At the PBEsol level, a neutral oxygen vacancy (V_O) (3-fold site) in Cs4Sb2O5 (Cm) (44-site supercell, all Δμ = 0 relative to the elemental phases) shows a formation enthalpy of 3.27 eV.
At the r²SCAN level, the (10-10) surface of Ta2Ni3Ge (P63/mmc) (film thickness 12.6 Å) shows a surface formation energy of 2.75 J/m2.